Compound & Symmetry & Case & Theory & Remark & q_max (stable charge states) [e] & Lower limit of the stable charge states [e] \\
\hline
ordered Ga0.25Al0.75P & P-43m, #215 & substitutional K impurity at the Ga site (K_Ga), ordered alloy & r²SCAN with HSE06 band edges & a further charge may be stable & 1 & -2 \\
ordered Mg0.125Zn0.875Se & F-43m, #216 & substitutional Gd impurity at the Zn site (Gd_Zn), ordered compound, not a random alloy, Wyckoff site 4b, 4 × Se at d_avg = 2.47 Å & DD-RSH-CAM & this method missed its lab check & 1 & 0.00 \\
Al$_{3}$N$_{4}$Y & Cm & Bi incorporated on the Al sublattice, atomically ordered alloy, substitution at the 2a Wyckoff site, 4 neighbouring N atoms, average site–N distance 1.96 Å & r²SCAN with HSE06 band edges & a further charge may be stable & 2 & -2 \\
tetragonal GeO2 & - & substitutional Sr impurity at the Ge site (Sr_Ge) & HSE06 & a further charge may be stable & 0.00 & -2 \\
luzonite-type Ga0.75Al0.25As & - & substitutional Re impurity at the Al site (Re_Al), ordered alloy & r²SCAN with HSE06 band edges & a charge may not be stable & 2 & -1 \\
Al4Sb3As & P-43m & interstitial N, an ordered alloy & DD-RSH-CAM & a lower state may be missing; a further charge may be stable; this method missed its lab check & 1 & -3 \\
ordered AlSb0.5As0.5 & P-4m2, #115 & substitutional Ir impurity at the Al site (Ir_Al), ordered alloy & r²SCAN+rVV10 with HSE06 band edges & a charge may not be stable & 2 & -1 \\
ordered In0.75Al0.25As & P-43m, #215 & substitutional Bi impurity at the In site (Bi_In), ordered alloy & DD-RSH-CAM & - & 2 & 0.00 \\